Computed values

According to r²SCAN, perovskite calcium metaplumbate has a depth of the self-trapped hole's level of 1.15 eV, a hole self-trapping energy of 0.35 eV and a depth of the level of a hole self-trapped on O of 1.15 eV.